First-principles data

We ran DFT (r2SCAN) on Zn on the Ba site (Zn$_{\mathrm{Ba}}$) in tetragonal BaTiO$_{3}$ (remark: the perfect host is probably unstable at 0 K; this charge state isn't settled) and found that its Bader charge of the Zn atom (defect charge +4) is 1.42 e.
We ran hybrid DFT (HSE06) on Sn on Si's site next to interstitial H in diamond cubic Si (Fd-3m) (net spin 0 μB at charge +1 and 1 μB at charge 0, in a metastable form at charge +1) (remark: one charge is never the lowest (negative U); such barriers missed their lab check, and real ones can be far lower) and found that its classical capture barrier from the configuration-coordinate curves (hole capture at charge 0) is 0.00 eV and its Marcus capture barrier (hole capture at charge 0) is 0.00 eV.
We ran r2SCAN+rVV10 on an antipolar o-ZrO$_{2}$ (100) film (Pbca, freestanding, 7 cation layers thick) (indexed on a 10.1 × 5.3 × 5.1 Å cell, bare) (remark: not checked against measurements) and found that its mean cation Bader charge in cation layer 1 (counted from the face with the higher vacuum level) is 2.60 e, its mean cation Bader charge in cation layer 2 (counted from the face with the higher vacuum level) is 2.68 e, its mean cation Bader charge in cation layer 3 (counted from the face with the higher vacuum level) is 2.67 e, its mean cation Bader charge in cation layer 4 (counted from the face with the higher vacuum level) is 2.68 e, its mean cation Bader charge in cation layer 5 (counted from the face with the higher vacuum level) is 2.68 e and its mean cation Bader charge in cation layer 6 (counted from the face with the higher vacuum level) is 2.67 e.
We ran harmonic transition-state theory on rev-vdW-DF2 on the reaction CH3CCC(CH3)O* → CH3CCCCH3* + O* on Al/Ni-terminated NiAl(110) (remark: this method missed its lab check on barriers) and found that its log10 of the forward rate constant in s⁻¹ (200 °C) is 4.1, its log10 of the forward rate constant in s⁻¹ (300 °C) is 5.6, its log10 of the forward rate constant in s⁻¹ (400 °C) is 6.7, its log10 of the backward rate constant in s⁻¹ (300 °C, per site at unit coverages) is 3.0 and its log10 of the reaction probability per collision from the gas (300 °C) is 0.0.
When Cr at an interstitial site (Cr$_{\mathrm{i}}$) in Ge$_{4}$Se$_{3}$S (P$\bar{1}$, #2) (an ordered alloy, in the growth that favours it most, with chemical potentials relative to the elements of -1.76 eV for Cr) is calculated with r2SCAN+rVV10 with HSE06 band edges (remark: a lower state may be missing; not checked against measurements), the formation energy with Fermi level at valence band top (charge +3) is 1.46 eV, the formation energy with Fermi level at valence band top (charge +2) is 1.53 eV, the formation energy with Fermi level at valence band top (charge +1) is 2.04 eV, the formation energy with Fermi level at valence band top (charge 0) is 3.12 eV and the formation energy with Fermi level in mid gap is 2.77 eV.
We ran DFT (r2SCAN) on an O atom (bonded to 2 In and 2 Ga; 3.31 Å from the defect) at interstitial H (charge -1; as a hydroxyl; nearest metals Ga at 2.3 Å, Ga at 2.5 Å, In at 2.7 Å, Ga at 2.9 Å and In at 3.1 Å) in non-crystalline In-Ga oxide of metal composition In:Ga = 1:2 (remark: not checked against measurements; a learned potential made the glass; metals trap two of the electrons, and in HSE06 such forms are almost never as stable as charge +1; without the cell's charged background, about 0.2 eV higher per unit of positive charge; with the core hole its sign may differ) and found that its initial-state O 1s binding-energy shift (relative to its element's mean in the defect-free film) is -0.14 eV and its initial-state O 1s binding-energy shift (relative to the same atom without the defect) is -0.30 eV.
We ran r2SCAN+rVV10 on wurtzite GaN with Y on 33.3% of the cation sites ((0001) film at -1% biaxial strain, one quasi-random Ga32Y16N48 cell) (remark: not checked against measurements) and found that its static permittivity perpendicular to c (at fixed strain) is 11.47 and its static permittivity along c (at fixed strain) is 14.26.
We ran PBEsol on HSE06 geometries on Mn on the Ga site (Mn$_{\mathrm{Ga}}$) in InGaZnO$_{4}$ (P2/m, #10) (Ga and Zn ordered in rows, charge 0, spin 2, about Cs symmetry, nucleus: In with 6 O at 2.14 to 2.25 Å, 3.63 Å from the atom with the most spin, mean of 2 alike) and found that its net spin on the atom (in its Voronoi cell) is 0.004 electrons.
When a defect pair of a vacancy on the O sublattice and N on the O site (V$_{\mathrm{O}}$–N$_{\mathrm{O}}$) in monoclinic Ga$_{2}$O$_{3}$ (charge -1, on the O site with 3 Ga at 1.84 to 1.94 Å and the O site with 4 Ga at 1.87 to 2.07 Å) is calculated with DFT (r2SCAN) (remark: such values missed their lab check, which had only other elements), the initial-state Ga 2p binding-energy shift from the perfect crystal (one atom 1.4 Å from the defect's centre) is -0.20 eV, the initial-state Ga 2p binding-energy shift from the perfect crystal (one atom 2.2 Å from the defect's centre) is -0.25 eV, the initial-state Ga 2p binding-energy shift from the perfect crystal (one atom 2.3 Å from the defect's centre) is -0.63 eV, the initial-state Ga 2p binding-energy shift from the perfect crystal (one atom 2.5 Å from the defect's centre) is -0.61 eV, the initial-state Ga 2p binding-energy shift from the perfect crystal (one atom 2.9 Å from the defect's centre) is -0.21 eV and the initial-state Ga 2p binding-energy shift from the perfect crystal (one atom 3.2 Å from the defect's centre) is -0.49 eV.
When gaseous ZnEt(NMe2) (name: (dimethylamido)(ethyl)zinc) is calculated with binary-encounter-Bethe (BEB) theory on Hartree-Fock orbitals with an ωB97M-V threshold (remark: not checked against measurements), the peak total electron-impact ionization cross section is 16.6 Å² and the electron energy at the peak of the ionization cross section is 76 eV.
When the gas-phase reaction HfCl4 → HfCl3 + Cl is calculated with optB88-vdW//PBE0-D3(BJ) (remark: not checked against measurements), the reaction enthalpy at 298 K is 499.8 kJ/mol.
We ran HSE06 on r2SCAN+rVV10 geometries on wurtzite AlN with 8.33% Ca and 4.17% V on the cation sublattice (stress-free, one quasi-random Al42Ca4V2N48 cell, uniform polarization reversal through the layered hexagonal structure) (remark: not checked against measurements) and found that its switching barrier is 190.0 meV per formula unit.